Calculated properties

Calculations on Al-site vanadium in Al₃Ru₂ (space group I4/mmm) (lowest-energy inequivalent site) with PBEsol on r2SCAN geometries (remark: not checked against measurements) yield a V impurity formation energy, referenced to bulk V and bulk Al of 0.48 eV.
Calculations on a free-standing 2.93 nm thick (001) film of TaAs (space group I41md) (20 atomic layers, unlike faces with the top one Ta-terminated) with r²SCAN (remark: magnetic here, unlike the bulk, perhaps spuriously) yield a max. site magnetic moment of 0.81 μB, a min. on-site moment μ_min (negative if antiparallel to μ_max) of -0.03 μB and a net magnetic moment per 20-atom cell (sum of atomic moments) of 0.86 μB.